1. RuPdGeSi [P2<sub>1</sub>, monoclinic], (1 0 0) surface plane, slab thickness = 9.6 Å: DFT (PBEsol) density of states N(E) averaged over approximately E<sub>F</sub> ± 0.2 eV 0.395 states/eV per atom